Computed values

| Crystal | Case | Theory | Remark | Nuclear quadrupole coupling constant C_Q of ¹⁷O [MHz] |
|---|---|---|---|---|
| a-InGaZnO$_4$ at a low density of 4.75 g/cm³ | O atom (bonded to 1 In, 1 Ga and 1 Zn at 1.85 to 2.19 Å), defect-free quenched configuration #1 | r2SCAN with semicore states | such values missed their lab check; a learned potential made the glass | 4.63 |